Simulation summary

Ba4Ir3TaO12 (space group R-3m, #166), at T = 300 K | r2SCAN | cutoff frequency for 50% of the phonon heat transport: 60 cm^-1 | cutoff frequency for 90% of the phonon heat transport: 229 cm^-1
DyCrO3 (space group Pnma) | r2SCAN+U | vibrational contribution to the free energy at 50 K: 68 meV atom⁻¹ | vibrational contribution to the free energy at 100 K: 66 meV atom⁻¹ | vibrational contribution to the free energy at 200 K: 58 meV atom⁻¹ | vibrational contribution to the free energy at 298 K: 43 meV atom⁻¹ | vibrational contribution to the free energy at 600 K: -40 meV atom⁻¹ | vibrational contribution to the free energy at 1000 K: -204 meV atom⁻¹
Hg2P2O7·2H2O (space group P-1), electrons | HSE06+SOC | S (600 K, doping 1e+18 cm⁻³): -497 μV K⁻¹ | S (600 K, doping 1e+19 cm⁻³): -302 μV K⁻¹ | S (600 K, doping 1e+20 cm⁻³): -127 μV K⁻¹
ZrRhSb (space group F-43m, #216) | r2SCAN+SOC (remark: The undoped crystal's own electrons and holes change the coefficient by 10 μV/K or more up to 10¹⁸ per cm³ at 900 K, and the second set's often at heavier doping and lower temperature too. Those values hang on the gap, and on giving electrons and holes the same relaxation time. HSE06 gives these bands a gap of 1.49 eV) | intrinsic Seebeck coefficient at 600 K with DOS scattering: 842 μV K⁻¹ | intrinsic Seebeck coefficient at 900 K with DOS scattering: 513 μV K⁻¹
ErBi2O4I (space group P4/mmm, #123), at T = 600 K | r2SCAN | median vg (heat carriers, highest-κ direction): 1.7 km/s | median phonon scattering time for heat-carrying modes in the direction of best heat conduction: 3.6 ps
Ti7VN8 (space group Fm-3m, #225), inner-shell 2p electrons of Ti atoms, reference: titanium, in space group 194 | r2SCAN | EB referred to the Fermi level: 454.81 eV | chemical shift of the core level: 1.01 eV | core-level shift in the initial-state approximation: 1.10 eV | final-state part of the XPS binding energy shift: -0.09 eV
BiTaF8 (space group P21/m, #11), conduction electrons | r2SCAN+SOC | S (600 K, doping 1e+18 cm⁻³): -735 μV K⁻¹ | S (600 K, doping 1e+19 cm⁻³): -537 μV K⁻¹ | S (600 K, doping 1e+20 cm⁻³): -339 μV K⁻¹ | S (600 K, doping 1e+21 cm⁻³): -144 μV K⁻¹
Ca4PNSe (space group Cmcm, #63) | r2SCAN+SOC | 600 K thermoelectric power (TEP) without doping: -188 μV K⁻¹ | 900 K thermoelectric power (TEP) without doping: -138 μV K⁻¹
NaVO2F2 (space group P21, #4), at T = 300 K | r2SCAN | κL along a in a single 100 nm grain: 1.8 W/m-K | grain-interior phonon thermal conductivity parallel to b at 100 nm grain size: 3.8 W/m-K | lattice thermal conductivity κL of an individual 100 nm crystallite along the c axis: 1.4 W/m-K
AsP2O7 (space group P1, #1) | r2SCAN | maximum Pockels coefficient r_max: 10.3 pm/V | largest product of the cubed refractive index and the Pockels coefficient: 54.6 pm/V | max. EO figure of merit n³r/εr (εr parallel to the field): 6.30 pm/V
BiGaO3 (space group Pmc21, #26) | r2SCAN | square root of the a-axis mean-square displacement of O at 298 K: 0.086 angstrom | root-mean-square displacement of oxygen atoms along b at 298 K: 0.082 angstrom | √⟨u_c²⟩ of O at 298 K: 0.084 angstrom
EuOs2P2 (space group I4/mmm, #139) | PBEsol | current-weighted average electron MFP ⟨ℓ⟩ at room temperature: 10 nm | current spin polarization (majority spin positive): 45 %
Sr6Te5Se (space group C2/m, #12) | r2SCAN+rVV10 | square root of the a-axis mean-square displacement of Sr at 298 K: 0.109 angstrom | root-mean-square displacement of strontium atoms along b at 298 K: 0.109 angstrom | √⟨u_c²⟩ of Sr at 298 K: 0.109 angstrom | square root of the a-axis mean-square displacement of Te at 298 K: 0.104 angstrom | root-mean-square displacement of tellurium atoms along b at 298 K: 0.104 angstrom | √⟨u_c²⟩ of Te at 298 K: 0.104 angstrom
SrNi2Ge2 (space group I4/mmm, #139) | r2SCAN | critical temperature Tc (Coulomb pseudopotential μ* = 0.10): 4.4 K | critical temperature Tc (Coulomb pseudopotential μ* = 0.16): 2.6 K
CuBO2 (space group I-42d) | r2SCAN | averaged Cu self-IFC: 70 N/m | averaged B self-IFC: 405 N/m | averaged O self-IFC: 338 N/m
SrZrO3 (space group R-3c, #167) | r2SCAN (remark: has imaginary modes) | optical dielectric constant: 4.24 | index of refraction (n): 2.06 | linear birefringence: 0.030 | reflectivity below the band gap: 0.120 | electronic polarizability αe: 8.64 Å³ per formula unit | largest ωLO among the polar modes: 722 cm^-1
Ag2AlSbS4 (space group P1, #1) | r2SCAN | static εr: 15.0
KPrGeSe4 (space group P21) | r2SCAN and r2SCAN+rVV10 | largest ωLO among the polar modes: 317 cm^-1
SrGa4S7 (space group Pmn21, #31), at T = 300 K | r2SCAN | κL,a: 0.72 W/m-K | b-direction phonon thermal conductivity kph: 1.3 W/m-K | lattice thermal conductivity along the c axis: 1.1 W/m-K
AgIn4AlTe8 (space group P-42m, #111) | r2SCAN+rVV10 and r2SCAN | longitudinal piezoelectric e constant maximised over direction: 0.19 C m⁻² | effective d33 along the optimum direction: 4.8 pC/N | largest shear component of the piezoelectric strain tensor: 8.9 pC/N | magnitude of dh: 0.0 pC/N | maximum g33 over all directions: 44.5 mV m/N | maximum thickness-mode electromechanical coupling coefficient k_t²: 0.6 %
AlCr3VS8 (space group R3m), at 300 K | r2SCAN | cubic-to-harmonic force ratio in percent at classical thermal displacements: 17 | four-phonon share of heat-carrying phonon scattering in per cent: 3 | coherence contribution to lattice thermal conductivity in percent: 2
V23C6 (space group Fm-3m) | r2SCAN (remark: without LO-TO splitting) | ω_max(Γ): 594 cm^-1
MgPdPt2O6 (space group Cmmm, #65), holes | r2SCAN+SOC (remark: The undoped crystal's own electrons and holes change the coefficient by 10 μV/K or more up to 10¹⁹ per cm³ at 900 K, and the second set's often at heavier doping and lower temperature too. Those values hang on the gap, and on giving electrons and holes the same relaxation time. r2SCAN usually makes a gap too narrow. HSE06 gives these bands a gap of 2.18 eV) | S (300 K, doping 1e+18 cm⁻³): 668 μV K⁻¹ | S (300 K, doping 1e+19 cm⁻³): 470 μV K⁻¹ | S (300 K, doping 1e+20 cm⁻³): 276 μV K⁻¹ | S (300 K, doping 1e+21 cm⁻³): 92 μV K⁻¹
SrHfTe3 (space group C2/m, #12) | r2SCAN+rVV10 | vibrational contribution to the free energy at 50 K: 17 meV atom⁻¹ | vibrational contribution to the free energy at 100 K: 10 meV atom⁻¹ | vibrational contribution to the free energy at 200 K: -20 meV atom⁻¹ | vibrational contribution to the free energy at 298 K: -62 meV atom⁻¹ | vibrational contribution to the free energy at 600 K: -235 meV atom⁻¹ | vibrational contribution to the free energy at 1000 K: -525 meV atom⁻¹